First-principles data

Within PW6B95-D3(BJ)//ωB97X-D3(BJ), the silyl-transfer reaction CuI + Si₂H₆ → Cu(SiH₃) + SiH₃I in the gas phase (remark: not checked against measurements; the saddle lies below the separated products) is found to have a H(TS) − H(separated reactants) at 298 K on the singlet (S = 0) surface of -8.6 kJ/mol. the gas-phase reaction Se(OtBu)2 + NH3 → Se(NH2)(OtBu) + tBuOH was studied in CCSD(T)//ωB97M-V (remark: not checked against measurements; the barrier from the reactants' complex may be much higher), where its one-step activation enthalpy at 298 K relative to the separated reactants equals 153.3 kJ/mol. the gas-phase reaction Sb(NMe2)3 + NH3 → Sb(NH2)(NMe2)2 + HNMe2 was studied in PBE0-D3(BJ) (remark: not checked against measurements; the barrier from the reactants' complex may be much higher), where its one-step activation enthalpy at 298 K relative to the separated reactants equals 62.8 kJ/mol and its entropic term ΔS‡ of the one-step barrier at 298 K and 1 bar, measured from separated reactants equals -159 J/(mol K). the gas-phase reaction Ca(NMe2)2 → CaH(NMe2) + MeN=CH2 was studied in PBE0-D3(BJ) (remark: not checked against measurements; the saddle lies below the separated products), where its enthalpy of activation at 298 K (one step) equals 99.1 kJ/mol and its one-step entropy change on activation at 298 K and 1 bar equals 7 J/(mol K).